According to ωB97M-V//ωB97X-D3(BJ), an intermediate in the gas-phase ligand-exchange reaction HfF4 + SnCl4 → HfClF3 + SnCl3F (in the singlet state, with the new bonds and those yet to be cleaved) (remark: not checked against measurements) has an enthalpy at 298 K relative to the separated reactants of -32.3 kJ/mol.

At the r²SCAN on HSE06 geometries level, the Hf_Ga–Vac_Ga pair in monoclinic gallium(III) oxide (charge -1, spin 1/2, on the Ga site with 4 O at a mean 1.84 Å and the Ga site with 4 O at a mean 1.84 Å, about Cs symmetry, nucleus: O with 3 Ga at 1.86 to 2.04 Å, 2.73 Å from the atom with the most spin, mean of 2 alike) (remark: this charge is never the stable one; in a test radical the isotropic part was over 25% off the all-electron value) shows an isotropic ¹⁷O hyperfine coupling a of -4.54 MHz and an axial ¹⁷O hyperfine coupling b (A∥ = a + 2b) of -6.52 MHz.